DFT-r2SCAN gives Nb5BeZn2 (I4/mcm) a net magnetic moment μ of 0.00 μB/atom.
DFT-PBEsol gives Li2Si13C13 (P3m1) a formation energy of -0.23 eV/atom.
r2SCAN+rVV10 predicts that NaN5 (sodium pentazolate) (C2/c) has a net magnetic moment μ of 0.00 μB/atom.
DD-RSH-CAM with spin-orbit coupling predicts that TlNbO2Cl2 (Amm2) has a calculated band gap of 4.10 eV.
G0W0@PBEsol predicts that MnCoNi2 (P4/mmm) has a τe at 2 eV (G₀W₀, PBEsol starting point) of 3.2 fs, an electron λ_inel (2 eV, G₀W₀ on PBEsol) of 1.1 nm, an electron λ_inel (5 eV, G₀W₀ on PBEsol) of 1.2 nm, a τh at 2 eV (G₀W₀, PBEsol starting point) of 1.9 fs, an inelastic mean free path λh for holes at 2 eV from one-shot GW with a PBEsol starting point of 0.4 nm and a PBEsol-based G₀W₀ electron inelastic mean free path ratio (majority over minority spin) at 2 eV of 16.5.
DFT-PBEsol predicts that AlTi4Si2N8 (R3m) has a net magnetic moment μ of 0.00 μB/atom.
DFT-r2SCAN predicts that Ca2Tc6Zn7 (P31m) has a volume of 17.8 Å³/atom.
DFT-r2SCAN gives Bi3Rh3O11 (P-3m1) a formation energy of -1.00 eV/atom.
DFT-r2SCAN gives Rb2Ba3Ta2W2O15 (P-3m1) a net magnetic moment μ of 0.00 μB/atom.
r2SCAN+U predicts that Cs2Hg3NiO6 (R-3) has a volume of 19.4 Å³/atom.
Boltzmann equation in PET-MAD, on a structure that the potential relaxed and DFT didn't gives Ge3N4 (P63/m) (temperature: 300) an off-diagonal fraction κOD/κL at 300 K (phonon Boltzmann transport, MLFF) of 0.45 %, a 4-phonon scattering normalised by total scattering for heat-transporting modes at 300 K (phonon Boltzmann equation, MLFF) of 5.5 %, a MFP below which phonons contribute 50% of κ_lat at 300 K (ML potential, BTE) of 82.8 nm, a lattice thermal conductivity along the a axis at 300 K from the Boltzmann transport equation with a machine learning interatomic potential of 33.41 W m-1 K-1, a κ_lat along the b axis at 300 K from the phonon Boltzmann equation with a machine-learned potential of 33.41 W m-1 K-1 and a lattice thermal conductivity along the c axis at 300 K (BTE, MLIP) of 100.94 W m-1 K-1.
HSE06, with r2SCAN's spin-orbit correction and a shift set by hand predicts that MgGe4S2 (R-3m) (wavelength: 850, thickness: 1500, diameter: 30, bias: 3, gap: HSE06, bands: hse06, shift: 0.22) (remark: with an input set by hand) has a calculated band gap energy Eg of the photodiode material of 1.35 eV.
DFT-r2SCAN predicts that Mg2MnAu3Sb3 (I-4m2) has a formation energy of -0.39 eV/atom.
DFT-r2SCAN gives a (110) slab of YOF (yttrium oxyfluoride) (C2/c) a surface energy γ of 1.06 J/m2.
r2SCAN with the gap of HSE06, with independent particles gives In2MoO6 (P321) a thin-film extinction coefficient (k) at λ = 248 nm of 1.83 and a refractive index n of the film at 248 nm of 2.08.
phonons alone in PBEsol, with the spins held in order, at 300 K predicts that Mn3Co3Ge2As (P-62m) has a phonon-limited electrical resistivity at 300 K of 32.39 μΩ·cm and a phonon-limited electron MFP at 300 K of 11.3 nm.